Computed values

gas-phase dissociative electron attachment e⁻ + Bi(OtBu) → Bi + OtBu⁻ / B2GP-PLYP-D3(BJ)//ωB97X-D3(BJ) (remark: not checked against measurements) / thermodynamic threshold energy at 0 K 0.57 eV
the gas-phase dissociative ionization e⁻ + AlMe3(OMe2) → AlMe3⁺ + Me2O + 2 e⁻ / B2GP-PLYP-D3(BJ)//ωB97X-D3(BJ) (remark: not checked against measurements) / thermodynamic threshold energy at 0 K 9.69 eV
the gas-phase dissociative electron attachment e⁻ + FeF2 → FeF⁻ + F / PBE0-D3(BJ)//ωB97X-D3(BJ) (remark: not checked against measurements) / thermodynamic threshold energy at 0 K 4.28 eV
gas-phase dissociative ionization e⁻ + ZnEt2(PMe3) → ZnEt(PMe3)⁺ + C2H5 + 2 e⁻ / ωB97M-V//ωB97X-D3(BJ) (remark: not checked against measurements) / thermodynamic threshold energy at 0 K 7.27 eV
Cu(PH3) + Cl⁻ channel of DEA to gaseous CuCl(PH3) / B2GP-PLYP-D3(BJ)//ωB97X-D3(BJ) (remark: not checked against measurements) / thermodynamic threshold energy at 0 K 1.52 eV
gas-phase ion-pair formation e⁻ + SiH2(iPr) → SiH(iPr)⁺ + H⁻ + e⁻ / r2SCAN-D4//ωB97X-D3(BJ) (remark: not checked against measurements) / thermodynamic threshold energy at 0 K 10.02 eV
the gas-phase dissociative electron attachment e⁻ + C6F12O → (CF3)2CFCO + C2F5⁻, parent molecule: perfluoro(2-methyl-3-pentanone) / PBE0-D3(BJ)//ωB97X-D3(BJ) (remark: not checked against measurements) / thermodynamic threshold energy at 0 K 1.46 eV
e + Co(SiCl3)(CO)3 → SiCl3 + Co(CO)3+ + 2e (dissociative ionization, gas phase) / ωB97M-V//ωB97X-D3(BJ) (remark: not checked against measurements; the double hybrid and the other functionals disagree) / thermodynamic threshold energy at 0 K 9.08 eV
gas-phase dissociative electron attachment e⁻ + InMe(AsH3) → In(AsH3)⁻ + CH3 / r2SCAN-D4//ωB97X-D3(BJ) (remark: not checked against measurements) / thermodynamic threshold energy at 0 K 1.44 eV
the gas-phase dissociative ionization e⁻ + RuH(CO)2 → RuH(CO)⁺ + CO + 2 e⁻ / CCSD(T)//ωB97X-D3(BJ) (remark: not checked against measurements) / thermodynamic threshold energy at 0 K 9.63 eV
the gas-phase dissociative ionization e⁻ + Mo(C2H4)(CO)4 → Mo(C2H4)(CO)3⁺ + CO + 2 e⁻ / r2SCAN-D4//ωB97X-D3(BJ) (remark: not checked against measurements) / thermodynamic threshold energy at 0 K 9.47 eV
electron-impact ion-pair formation from gas-phase ReOCl giving ReO⁺ and Cl⁻ / PBE0-D3(BJ)//ωB97X-D3(BJ) (remark: not checked against measurements; a ground state's spin is unsure) / thermodynamic threshold energy at 0 K 9.64 eV
the gas-phase dissociative ionization e⁻ + HC3N → NCCC⁺ + H + 2 e⁻, parent molecule: cyanoacetylene / CCSD(T)//ωB97X-D3(BJ) / thermodynamic threshold energy at 0 K 17.60 eV
gas-phase ion-pair formation e⁻ + HfBr(NMe2) → Hf(NMe2)⁺ + Br⁻ + e⁻ / ωB97M-V//ωB97X-D3(BJ) (remark: not checked against measurements; the spin-orbit correction may lower a closed shell slightly too much) / thermodynamic threshold energy at 0 K 7.12 eV
gas-phase ion-pair formation e⁻ + AlMe3(NH3) → AlMe3⁻ + NH3⁺ + e⁻ / CCSD(T)//ωB97X-D3(BJ) (remark: not checked against measurements) / thermodynamic threshold energy at 0 K 11.16 eV
gas-phase dissociative ionization e⁻ + TeH(OMe) → Te(OMe) + H⁺ + 2 e⁻ / ωB97M-V//ωB97X-D3(BJ) (remark: not checked against measurements) / thermodynamic threshold energy at 0 K 16.04 eV
OH⁻ + NiF fragmentation channel in DEA to gaseous NiF(OH) / B2GP-PLYP-D3(BJ)//ωB97X-D3(BJ) (remark: not checked against measurements) / thermodynamic threshold energy at 0 K 1.95 eV
gas-phase electron-impact dissociative ionization LaCl2Br + e⁻ → Br⁺ + LaCl2 + 2e⁻ / B2GP-PLYP-D3(BJ)//ωB97X-D3(BJ) (remark: not checked against measurements) / thermodynamic threshold energy at 0 K 16.33 eV
e + Sn(SH)3 → SH + Sn(SH)2+ + 2e (dissociative ionization, gas phase) / r2SCAN-D4//ωB97X-D3(BJ) (remark: not checked against measurements) / thermodynamic threshold energy at 0 K 10.05 eV
breakup of a free Al(SH) molecule into atomic aluminum and SH⁻ on electron capture / CCSD(T)//ωB97X-D3(BJ) (remark: not checked against measurements) / thermodynamic threshold energy at 0 K 1.64 eV
gas-phase ion-pair formation e⁻ + GaMe(hfac) → GaMe⁺ + hfac⁻ + e⁻, hfac: hexafluoroacetylacetonato / PBE0-D3(BJ)//ωB97X-D3(BJ) (remark: not checked against measurements) / thermodynamic threshold energy at 0 K 7.13 eV
the gas-phase ion-pair formation e⁻ + BMe2(NH2) → BMe2⁺ + NH2⁻ + e⁻ / B2GP-PLYP-D3(BJ)//ωB97X-D3(BJ) (remark: not checked against measurements) / thermodynamic threshold energy at 0 K 11.10 eV
the gas-phase dissociative ionization e⁻ + OsOCl4 → OsOCl3 + Cl⁺ + 2 e⁻ / r2SCAN-D4//ωB97X-D3(BJ) (remark: not checked against measurements) / thermodynamic threshold energy at 0 K 15.52 eV
the gas-phase dissociative ionization e⁻ + mmp → CH3OCH2C(O)CH3⁺ + CH3 + 2 e⁻, parent molecule: 1-methoxy-2-methyl-2-propoxyl radical / r2SCAN-D4//ωB97X-D3(BJ) (remark: not checked against measurements) / thermodynamic threshold energy at 0 K 8.79 eV